Computed values

Compound  Symmetry  System  Functional  Wire-grid extinction ratio (ER) at λ = 365 nm [dB]  Wire-grid polarizer transmittance at 365 nm [%]
Co2Fe19S8Sb21Sr8Ta19Zr2  Imm2  gap: HSE06, wavelength: 365, period: 100, width: 30, height: 150  Meep, on r2SCAN with the gap of HSE06  40.7  63
GePtTe  Pca21  gap: HSE06, wavelength: 365, period: 100, width: 30, height: 150  Meep, on PBEsol  36.9  68
lithium silver gold antimonide Li4AgAuSb2  P-4m2  gap: HSE06, wavelength: 365, period: 100, width: 30, height: 150  Meep, on r2SCAN  49.6  60
FeSeTe  Pmn21  -  Meep, on r2SCAN+rVV10 with the gap of HSE06  45.9  61